Ag2MgGeS4 (Pc) (temperature: 600, bands: hse06, carriers: electrons, doping: 19) was studied in strained cells' levels (r2SCAN, without spin-orbit coupling), where its electrons' deformation potential equals 4.3 eV.
CdAlBiTe (cadmium aluminum bismuth telluride) (R3m) was studied in strained cells' levels (r2SCAN, without spin-orbit coupling), where its electrons' deformation potential equals 6.2 eV.
Within strained cells' levels (r2SCAN, without spin-orbit coupling), Ba3Mo2O9 (R-3c) is found to have an electrons' deformation potential of 1.2 eV.
La2ZnO4 (lanthanum zinc oxide) (Pnma) was studied in strained cells' levels (r2SCAN, without spin-orbit coupling), where its electrons' deformation potential equals 1.6 eV.
perovskite bismuth indate (Pna21) was studied in strained cells' levels (r2SCAN, without spin-orbit coupling), where its electrons' deformation potential equals 2.3 eV.
Within strained cells' levels (r2SCAN, without spin-orbit coupling), SrZnB2O5 (C2) is found to have an electrons' deformation potential of 3.0 eV.
Within strained cells' levels (r2SCAN, without spin-orbit coupling), Sc2Se2S (C2/m) is found to have an electrons' deformation potential of 2.8 eV.
PS2 (P21) was studied in strained cells' levels (r2SCAN, without spin-orbit coupling), where its electrons' deformation potential equals 1.6 eV.
Within strained cells' levels (r2SCAN, without spin-orbit coupling), Bi3W2SbO12 (P1) is found to have an electrons' deformation potential of 2.2 eV.
CdBe4Te5 (cadmium beryllium telluride) (I-4) (temperature: 900, bands: hse06, carriers: electrons, doping: 19) was studied in strained cells' levels (r2SCAN, without spin-orbit coupling), where its electrons' deformation potential equals 2.2 eV.
Within strained cells' levels (r2SCAN, without spin-orbit coupling), LiGeSbTe3 (P3m1) is found to have an electrons' deformation potential of 2.5 eV.
AgGaSnSe4 (silver gallium tin selenide) (I-4) was studied in strained cells' levels (r2SCAN, without spin-orbit coupling), where its electrons' deformation potential equals 3.1 eV.
Within strained cells' levels (r2SCAN, without spin-orbit coupling), AgZnInTe3 (Cm) is found to have an electrons' deformation potential of 5.7 eV.
Within strained cells' levels (r2SCAN, without spin-orbit coupling), LiGe3SbTe5 (R3m) is found to have an electrons' deformation potential of 3.3 eV.
Within strained cells' levels (r2SCAN, without spin-orbit coupling), cadmium(II) telluride is found to have an electrons' deformation potential of 5.3 eV.
Pb2Bi2Te4Se (P-3m1) was studied in strained cells' levels (r2SCAN, without spin-orbit coupling), where its electrons' deformation potential equals 3.8 eV.
AgCd2AlTe4 (silver cadmium aluminum telluride) (I-42m) (temperature: 300, bands: hse06, carriers: electrons, doping: 19) was studied in strained cells' levels (r2SCAN, without spin-orbit coupling), where its electrons' deformation potential equals 5.5 eV.
CdInSbTe (R3m) was studied in strained cells' levels (r2SCAN, without spin-orbit coupling), where its electrons' deformation potential equals 6.8 eV.
BiInS3 (bismuth indium sulfide) (Pnma) (temperature: 600, bands: hse06, carriers: electrons, doping: 19) was studied in strained cells' levels (r2SCAN, without spin-orbit coupling), where its electrons' deformation potential equals 2.0 eV.
Within strained cells' levels (r2SCAN, without spin-orbit coupling), BiSiTe3 (P-31m) is found to have an electrons' deformation potential of 4.2 eV.
Within strained cells' levels (r2SCAN, without spin-orbit coupling), Hg2CdZnS4 (I-42m) is found to have an electrons' deformation potential of 4.7 eV.
Within strained cells' levels (r2SCAN, without spin-orbit coupling), Ga4SnSb2Se (I-42m) is found to have an electrons' deformation potential of 6.5 eV.
Within strained cells' levels (r2SCAN, without spin-orbit coupling), zircon thorium orthogermanate is found to have an electrons' deformation potential of 4.7 eV.
trisodium phosphide (P63/mmc) was studied in strained cells' levels (r2SCAN, without spin-orbit coupling), where its electrons' deformation potential equals 1.6 eV.
Within strained cells' levels (r2SCAN, without spin-orbit coupling), Cu2BeSnTe4 (I-4) is found to have an electrons' deformation potential of 3.5 eV.
warwickite-type MgGaO(BO3) was studied in strained cells' levels (r2SCAN, without spin-orbit coupling), where its electrons' deformation potential equals 6.8 eV.
Within strained cells' levels (r2SCAN, without spin-orbit coupling), ordered CdTe0.8S0.2 (R3m) is found to have an electrons' deformation potential of 3.5 eV.
Within strained cells' levels (r2SCAN, without spin-orbit coupling), Ba3V2O8 (R-3m) is found to have an electrons' deformation potential of 0.7 eV.
ordered Mg0.75Cd0.25Te (P-4m2) was studied in strained cells' levels (r2SCAN, without spin-orbit coupling), where its electrons' deformation potential equals 3.7 eV.
Rb2Sn2O3 (rubidium tin oxide) (I213) was studied in strained cells' levels (r2SCAN, without spin-orbit coupling), where its electrons' deformation potential equals 2.0 eV.
Within strained cells' levels (r2SCAN, without spin-orbit coupling), MgSnAsP (I212121) is found to have an electrons' deformation potential of 4.3 eV.
Within strained cells' levels (r2SCAN, without spin-orbit coupling), MgHg2S3 (magnesium mercury sulfide) (Imm2) (temperature: 600, bands: hse06, carriers: electrons, doping: 19) is found to have an electrons' deformation potential of 3.6 eV.